DFT results

According to HSE06 with spin–orbit coupling, the In0.8125Ga0.1875As–Al0.9375Ga0.0625As0.375Sb0.625 heterointerface on InP(001) has a conduction band discontinuity ΔEc (positive if higher in Al0.9375Ga0.0625As0.375Sb0.625) of 1.054 eV, a valence band discontinuity ΔEv (positive if higher in In0.8125Ga0.1875As) of -0.063 eV, a calculated bandgap of In0.8125Ga0.1875As of 0.421 eV and a calculated bandgap of Al0.9375Ga0.0625As0.375Sb0.625 of 1.412 eV.
According to r²SCAN, amorphous SiO2/largely crystalline HfO2 with an oxide layer of 50% Ga and 50% Lu (remark: a learned potential made the glass) has a Vth change of 0.022 V, an added thickness of 2.276 angstrom and an E_form per cation w.r.t. crystalline oxide of 0.212 eV.
At the r²SCAN+rVV10 with HSE06 band edges level, cubic SrTe(100) covered by rhombohedral NaErS2(0001) (remark: 4f levels left out) shows a valence band discontinuity ΔEv (positive if higher in NaErS2) of -0.41 eV and a conduction band discontinuity ΔEc (positive if higher in NaErS2) of 0.53 eV.
According to r²SCAN, a film of Ca5Au2 on 3C-SiC(001) has an interfacial energy of 1.54 J/m2.
At the r²SCAN level, amorphous Zr0.7Mg0.3O1.7 on a 4H-SiC substrate (remark: a learned potential made the glass) shows an insulator density of 4.769 g/cm^3 and an ε_inf (insulator) of 4.091.
According to dielectric-dependent PBE0, amorphous Al0.6Y0.4O1.5 on a GaN substrate (remark: a learned potential made the glass) has a calculated Eg (insulator) of 6.634 eV.
At the r²SCAN+rVV10 level, a tetragonal WSi2(110)/trigonal La2O3(0001) junction shows a shortest interfacial contact distance of 2.03 angstrom and an interface dipole potential of 1.26 eV.
At the r²SCAN with HSE06 band edges level, a film of Ti on Ga2AsSb(001) (remark: this method failed a lab check: a barrier's change between two contacts on one III–V crystal; this method failed a lab check: a barrier's change between two nitrides or other such compounds on Si or Ge) shows an Ec − EF at the interface of -0.01 eV and an EF − Ev at the interface of 0.42 eV.
According to r²SCAN+rVV10, a monoclinic TaSe3(10-1)/cubic NdB6(111) junction has a work of interfacial separation of 0.48 J/m2, a shortest interfacial contact distance of 2.16 angstrom and a contact potential across the interface of 0.98 eV.
According to r²SCAN+rVV10, a cubic ScPt(110)/Mn5Si3-type Ti5Si3(10-10) junction has a work of interfacial separation of 3.35 J/m2, a shortest interfacial contact distance of 2.38 angstrom and a contact potential across the interface of 0.09 eV.
According to r²SCAN+rVV10, a hexagonal YSi2(10-10)/cubic CdS(110) junction has a shortest interfacial contact distance of 2.55 angstrom and an interface dipole potential of -0.22 eV.
At the HSE06 with spin–orbit coupling level, the Zn0.875Mg0.125S0.4375Se0.3125Te0.25–ZnSe heterointerface on GaAs(110) shows a conduction band discontinuity ΔEc (positive if higher in ZnSe) of -0.079 eV, a valence band discontinuity ΔEv (positive if higher in Zn0.875Mg0.125S0.4375Se0.3125Te0.25) of 0.154 eV, a calculated bandgap of Zn0.875Mg0.125S0.4375Se0.3125Te0.25 of 2.243 eV and a calculated bandgap of ZnSe of 2.318 eV.